Calculated properties

compound, space group, case, theory, remark, result
a-Al2O3 with a surface OH coverage of 7.2 per nm², -, "reaction O-[C3H9Si]* + Mo(NMe2)4 → O-Mo(NMe2)3* + [C3H9Si]NMe2 (Mo(NMe2)4 = tetrakis(dimethylamido)molybdenum) at a full inhibitor layer of (dimethylamino)trimethylsilane (bound by SiMe3(NMe2) + H* → SiC3H9* + C2H7N; 2.7 per nm²), A = 1.11 nm², P = 10 Pa", transition-state theory on rev-vdW-DF2//r2SCAN+rVV10, not checked against measurements; one patch of a glass that a learned potential made; the slab has a lower form; with estimated vibrations, Arrhenius activation energy of the reaction from the adsorbed state (250 °C) 2.41 eV; log10 of the rate constant of the reaction from the adsorbed state in s⁻¹ (250 °C) -13.8; log10 of the reverse rate constant in s⁻¹ (250 °C) 10.2; log10 of the reaction probability per collision (250 °C) -27.7
InGaZnO4 (R3m) with Ge on 11.1% of the Zn sites (1.4×10²¹ cm⁻³), -, "crystal with Ga and Zn in separate layers, periodic array of neutral dopants, at the undoped r2SCAN lattice, no spin-orbit coupling", LAK on r2SCAN geometries, the same calculation in HSE06 missed its lab check, optical effective mass along c (undoped host with as many electrons in rigid bands) 0.957 m_e; optical effective mass perpendicular to c (undoped host with as many electrons in rigid bands) 0.535 m_e
sublimation Sn2(OiPr)2Cl2(s) → Sn2(OiPr)2Cl2(g), -, "crystalline molecular solid, P21/c symmetry, primitive-cell Z = 2", PBE0-D4//rev-vdW-DF2, the same calculation in rev-vdW-DF2 missed its lab check on differences between like compounds; the molecule's bonding changes as it leaves the crystal, static sublimation energy (no vibrations) 134.6 kJ/mol; sublimation enthalpy at 298 K 130.0 kJ/mol; D4 dispersion part of the static sublimation energy 117.4 kJ/mol
HF attack on a Ge(OH)3-OSiH3 cluster representing oxidized SiGe with Ge–O bond rupture in aqueous medium, -, "1 M etchant, 3 more waters treated explicitly, associative channel", B3LYP-D4/C-PCM, this method missed its lab check, Gibbs energy rise at 25 °C (between the two points that set ωB97M-V's barrier) 35.6 kJ/mol
aqueous [Al(HSO4)(H2O)5]²⁺, -, "octahedral, singlet, ligand bound by 1 sulfuryl O, protonated at sulfuryl O; ligand, in any protonation state: sulfate", ωB97M-V/SMD//B3LYP-D4 with no outer waters, -, intrinsic atomic orbital charge on Al 1.54 e; intrinsic atomic orbital charge on the hydrogen sulfate ligand -0.67 e; mean intrinsic atomic orbital charge per water ligand 0.22 e; intrinsic atomic orbital charge on the most positive H 0.462 e
wurtzite AlN, P63mc, "interstitial N, in its lowest form at each charge", r²SCAN, not checked against measurements, "lowest principal value of the elastic dipole (positive if it expands the crystal) (charge +1, Fermi level at the valence band top) 9.2 eV; middle principal value of the elastic dipole (positive if it expands the crystal) (charge +1, Fermi level at the valence band top) 13.8 eV; highest principal value of the elastic dipole (positive if it expands the crystal) (charge +1, Fermi level at the valence band top) 22.4 eV"
"atomic Cl adsorbed on hydroxylated anatase TiO2(001), with 4.7 terminal OH per nm²", -, θ = 0.78 nm⁻², r2SCAN+rVV10, the real surface's reconstruction is left out, net Bader charge on the adsorbate -0.21 e; vacuum level shift on adsorption 0.43 eV; magnitude of the adsorbate's Hirshfeld spin moment 0.68 μB
the reaction CCHCHCCHC* → CHCCHCHC* + C* on Si-terminated C49-TiSi2(021) (axes a < c < b), -, -, rev-vdW-DF2, this method missed its lab check, activation barrier from the adsorbed reactant 1.58 eV
elementary step CH3C(CH2)CHC(CH3)CH2O* + O* → CH3C(CH)CHC(CH3)CH2O* + OH* on Ru(10-11), -, -, non-spin-polarized r2SCAN+rVV10//rev-vdW-DF2 in VASP, the same calculation in rev-vdW-DF2 missed its lab check; these minima needn't be the lowest, forward barrier from the local minimum just before the transition state 1.463 eV; reverse barrier from the local minimum just after the transition state 1.050 eV
amorphous In-Ga-Zn-O (In:Ga:Zn = 5:1:6), -, "O atom (bonded to 1 In and 3 Zn; 3.09 Å from the defect) at interstitial H (charge -1; as H on metal; nearest metals In at 1.9 Å, Zn at 1.9 Å, Zn at 2.4 Å, In at 2.5 Å and Ga at 3.2 Å)", r²SCAN, "such values missed their lab check; a learned potential made the glass; usually not the lowest form at this charge; the sign means little, as η is near 1", quadrupole coupling C_Q of ¹⁷O -2.01 MHz; field-gradient asymmetry η 0.93
zirconium monosilicide (ZrSi), Cmcm, "single Si self-diffusion hop by the vacancy mechanism, 3.76 Å hop along (0, 0, -1) in fractional coordinates", LAK + a wind-force scattering model, the same calculation in r2SCAN missed its lab check; its sign is often wrong in transition metals, "electron-wind coefficient K, the wind's effective charge times the resistivity (negative if pushed along the electron flow) (current along the jump) 221 μΩ cm"
non-crystalline InGaZnO4 formed by cooling at 3 kelvin per picosecond, -, "O atom (bonded to 2 Ga and 1 Zn at 1.83 to 2.00 Å), sample 1, generated by quenching, no defect introduced", LAK on r2SCAN geometries, such values missed their lab check; a learned potential made the glass, quadrupole coupling C_Q of ¹⁷O 4.85 MHz
an O vacancy holding one H in amorphous In-Zn oxide (In:Zn = 1:3), -, mean over sites, DD-PBE0 + transition-state theory with r2SCAN prefactors, a learned potential made the glass; not checked against measurements; in r2SCAN it would probably ionise first at some sites, "log10 of the lowest-barrier hop's rate per second (charge +1, from H on metal to a hydroxyl, at 100 °C) -2.4; log10 of the lowest-barrier hop's rate per second (charge +1, from H on metal to a hydroxyl, at 250 °C) 2.0; log10 of the lowest-barrier hop's rate per second (charge +1, from H on metal to a hydroxyl, at 400 °C) 4.5"
t-ZrO2 (P42/nmc), -, "film constrained in plane to the (011) net of the polar phase, biaxially strained by +1%, in its own energetically favored orientation", r2SCAN+rVV10, not checked against measurements, calculated band gap 4.63 eV
reaction AlH(CH3)2F* + TaF4* → Al(CH3)2F* + TaHF4* on the Al-terminated Al3Ta(110) surface, -, -, rev-vdW-DF2, this method puts whole depositions too far uphill, reaction energy (each species adsorbed separately) -0.07 eV
"alpha-cristobalite SiO2 (101) surface, single silanol coverage 4.9 /nm²", -, "reaction O-ZrCl3* + H2O → O-ZrCl2(OH)* + HCl (co-reactant's ligand exchange; following O-H* + ZrCl4 → O-ZrCl3* + HCl; the grafted Zr is bonded to one O and one OH of the surface), 1.63 nm² surface cell", ωB97M-V//r2SCAN+rVV10, r2SCAN+rVV10 missed its lab check on barriers, "activation barrier (from the adsorbed state) 1.01 eV; transition-state energy (relative to the separated reactants) 0.02 eV; reverse barrier (from the adsorbed products) 0.03 eV; overall barrier (largest rise from any state to a later one, desorption included) 1.26 eV"